DFT results

Crystal & Space group & System & Method & Result \\
\hline
Mg2Rh2Zn & P4/mbm & (101) surface, 13.2 Å film & DFT (PBEsol) & work function 3.90 eV \\
LaYBi & I4/mmm, tetragonal & - & r²SCAN+SOC & DOS near E_F (about ±0.4 eV) 0.919 states/eV per atom \\